Computed values

## orthorhombic ordered MgTe0.2Se0.8 (space group Immm)
PBEsol results
remark: doubtful
conduction-band effective mass: 0.28 m₀

## beta-NaFeO2-type MgSiN2, under uniaxial strain of +1.6% in the [001] direction, other dimensions fixed
mBJ results
conduction-band effective mass: 0.39 m₀

## AgHgSI (space group Pmma), +2.4% biaxial strain in the (001) plane
LMBJ results
conduction-band effective mass: 0.37 m₀

## rhombohedral YScGa2N4 (space group R3m)
PBEsol results
conduction-band effective mass: 0.30 m₀